compound  space group  system  method  remark  result
tetragonal Sc5IrNi4  P4/mmm  (110) surface plane, 6.6 Å thick film  r²SCAN  -  nearest-neighbor distance averaged over all atoms 2.639 angstrom; slab thickness between the outermost nuclei 4.652 angstrom; minimum atomic pair distance r_min 2.528 angstrom
cubic LiScPdGe  F-43m  (110) surface plane, 8.8 Å thick film  r²SCAN  -  nearest-neighbor distance averaged over all atoms 2.600 angstrom; slab thickness between the outermost nuclei 9.336 angstrom; minimum atomic pair distance r_min 2.503 angstrom
rhombohedral V2GaC  R-3m  (11-20) surface plane, 5.8 Å thick film  r²SCAN  -  nearest-neighbor distance averaged over all atoms 2.128 angstrom; slab thickness between the outermost nuclei 4.529 angstrom; minimum atomic pair distance r_min 1.934 angstrom
tetragonal Pt4Ni3Sn  I4/mmm  (100) surface plane, 7.8 Å thick film  GGA-PBEsol  -  nearest-neighbor distance averaged over all atoms 2.569 angstrom; slab thickness between the outermost nuclei 6.312 angstrom; minimum atomic pair distance r_min 2.529 angstrom
InAl2C  P63/mmc  (10-10) surface, 10.8 Å film  GGA-PBEsol  -  nearest-neighbor distance averaged over all atoms 2.235 angstrom; slab thickness between the outermost nuclei 9.724 angstrom; minimum atomic pair distance r_min 1.978 angstrom
orthorhombic HgZn2S3  Fdd2  (010) surface plane, 17.6 Å thick film  r²SCAN  -  nearest-neighbor distance averaged over all atoms 2.342 angstrom; slab thickness between the outermost nuclei 16.00 angstrom; minimum atomic pair distance r_min 2.245 angstrom
trigonal Y2Pt4InGa  P-3m1  (10-10) surface plane, 11.5 Å thick film  r²SCAN  -  nearest-neighbor distance averaged over all atoms 2.683 angstrom; slab thickness between the outermost nuclei 10.08 angstrom; minimum atomic pair distance r_min 2.544 angstrom
CuI  P-3m1  sheet, 3 layers  HSE06+D3  -  nearest-neighbor distance averaged over all atoms 2.624 angstrom; out-of-plane distance between the outermost atoms 18.40 angstrom; mean interlayer d-spacing 7.319 angstrom
MnO2  I4/m  (110) surface, 6.9 Å film  HSE  not the ground state  nearest-neighbor distance averaged over all atoms 1.829 angstrom; slab thickness between the outermost nuclei 5.978 angstrom; minimum atomic pair distance r_min 1.800 angstrom
orthorhombic GaAlAsSb  Pmm2  (100) surface plane, 10.5 Å thick film  HSE  -  nearest-neighbor distance averaged over all atoms 2.522 angstrom; slab thickness between the outermost nuclei 9.106 angstrom; minimum atomic pair distance r_min 2.419 angstrom
monoclinic Ca3Ga4Si2  C2/m  (001) surface plane, 16.5 Å thick film  r²SCAN  -  nearest-neighbor distance averaged over all atoms 2.663 angstrom; slab thickness between the outermost nuclei 14.67 angstrom; minimum atomic pair distance r_min 2.399 angstrom
tetragonal Ba2CaCu2ZnO6  P4/mmm  (101) surface plane, 11.0 Å thick film  r²SCAN  -  nearest-neighbor distance averaged over all atoms 2.026 angstrom; slab thickness between the outermost nuclei 10.05 angstrom; minimum atomic pair distance r_min 1.719 angstrom